W<sub>2</sub>NbSi<sub>6</sub> [Fmmm]; HISS; density of states within about 0.2 eV of the Fermi level 0.215 states/eV per atom
CsGaH<sub>4</sub> [F-43m]; DFT-HSE06; calculated smallest direct gap 5.886 eV
dicopper tin trisulfide (Cu<sub>2</sub>SnS<sub>3</sub>) [Imm2], 6 GPa; r²SCAN+SOC; density of states within about 0.2 eV of the Fermi level 0.028 states/eV per atom
Si<sub>3</sub>As<sub>4</sub> [P-43m]; DFT-PBEsol; calculated smallest direct gap 0.478 eV